Calculations on C_{As} in ordered GaSb0.125As0.875 (F-43m) (site 24g at 0.0 0.25 0.25) with r2SCAN with HSE06 band edges yield a (-/0) CTL above the VBM of 0.03 eV and a (-/0) CTL below the CBM of 0.88 eV.
Calculations on KRh2P2 (I4/mmm) with r²SCAN yield a formation enthalpy of -0.9 eV per atom.
With r²SCAN, we obtain for a (001) slab of Ba4YCo3O12 (C2/m) (outermost layer Co, subsurface BaO3 and, on the other side, outermost layer 3 O, subsurface Ba) an averaged surface energy E_surf of 1.10 J m⁻² and a mean surface stress (f_xx + f_yy)/2 (tension positive) of -1.6 N/m.
Calculations on a (001) slab of BaSnS2 (P2_1/c) (outermost layer S, subsurface Sn, from the bulk band edges) with HSE yield an electron affinity of 2.2 eV.
With r2SCAN with HSE06 band edges, we obtain for N_{Ga} in ordered Ga0.25Al0.75N (Pmn2_1) a zero-phonon line (ZPL) for electron capture at q = 0 of 2.51 eV, a lattice relaxation energy for electron capture by the 0 charge state of 2.41 eV, a mean phonon energy E_ph for capture of an electron by the 0 charge state of 41 meV, a lower bound on the electron–phonon coupling strength (Huang–Rhys S) for electron capture at defect charge 0 of 59.5 and a classical barrier height E_b for radiationless electron capture at defect charge 0 of 0.00 eV.
With PBE0, we obtain for Sb_{Ge}–Al_{Ge} in rutile GeO2 (P4_2/mnm) a complex binding energy ((Al_{Ge}–Sb_{Ge})^{0} from Al_{Ge}^{-} + Sb_{Ge}^{+}, > 0 is attractive) of 0.47 eV.
Calculations on In_{Ga}–Fe_{Ga} in hexagonal GaN with HSE yield a complex binding energy (Fermi level at the valence band maximum, > 0 is attractive) of 0.07 eV, a complex binding energy (Fermi level in the middle of the gap, > 0 is attractive) of 0.02 eV, a complex binding energy (Fermi level at the conduction band minimum, > 0 is attractive) of 0.02 eV and a complex binding energy (neutral pair from neutral constituents, > 0 is attractive) of 0.02 eV.
With r²SCAN, we obtain for the (101) surface of SrMgAu2Ga (I-4m2) (ending in half a plane of Sr over Ga) a work function Φ of 3.0 eV.
Calculations on a (010) slab of Cu3POSe3 (Cm) (outermost layer CuPOSe, subsurface Cu and, on the other side, outermost layer Cu, subsurface Se) with r²SCAN yield an averaged surface energy E_surf of 0.36 J m⁻² and a mean surface stress (f_xx + f_yy)/2 (tension positive) of 0.3 N/m.
With r2SCAN with HSE06 band edges, we obtain for V_{O} in BaSr4Au2O8 (I4/mmm) (remark: further charges may be stable) a (+/2+) CTL above the VBM of 0.35 eV, a (+/2+) CTL below the CBM of 2.66 eV, a (0/+) CTL above the VBM of 1.37 eV and a (0/+) CTL below the CBM of 1.65 eV.
With r2SCAN+rVV10 with HSE06 band edges, we obtain for V_{Ga} in GaTeCl (Pnnm) (remark: further charges may be stable) a (3-/2-) CTL above the VBM of 2.16 eV and a (3-/2-) CTL below the CBM of 0.87 eV.
With r2SCAN+U, we obtain for a (010) slab of La5Mo2O12 (P1) (outermost layer O (out of 4 O), subsurface LaMo2O4, from the bulk band edges) an electron affinity of 3.9 eV.
Calculations on Sb_{Sn} in TiSn3O8 (Immm) (site 2b at 0 0.5 0.5) with r2SCAN with HSE06 band edges (remark: further charges may be stable) yield a zero-phonon line for hole capture in charge state 0 of 3.02 eV, a reorganization energy for hole capture by the q = 0 defect of 0.66 eV, a mean phonon energy ħω for hole capture at q = 0 of 77 meV, a lower limit on the Huang–Rhys factor for hole capture by a center of charge 0 of 8.5, a classical barrier ΔE_b for non-radiative hole capture in the 0 charge state of 2.11 eV and an emission maximum assuming radiative hole capture by a center of charge 0 of 2.36 eV.
With r²SCAN, we obtain for a (101) slab of HoPt2Si (Pnma) (outermost layer Ho, subsurface Ho and Pt2Si) a work function Φ of 3.2 eV.
With r²SCAN, we obtain for a (121) slab of GdScO3 (Pnma) (outermost layer O, subsurface 2 O, O and O, from the bulk band edges) an E_vac − E_VBM of 6.7 eV.
With r²SCAN, we obtain for a (10-11) slab of Ba3SrIrO6 (R-3c) (outermost layer O, subsurface BaSr, from the bulk band edges) an E_vac − E_VBM of 2.0 eV.